Calculated properties

DFT (r2SCAN) run on Cu9Au5 (space group R-3m) finished: heat of formation = 0.1 eV per atom
DFT (r2SCAN) run on antifluorite rubidium oxide (space group Fm-3m) finished: heat of formation = -1.1 eV per atom; vs observed: formation enthalpy = -78.9 kcal/mol (marked doubtful in source)